We ran GW (G₀W₀@r2SCAN) on MgNaI3 in R-3 (start: r²SCAN) and found that its calculated VBM–CBM gap is 5.58 eV.
When TaO2Cl in Cmcm is calculated with DD-r2SCANH with spin-orbit coupling, the calculated VBM–CBM gap is 4.28 eV.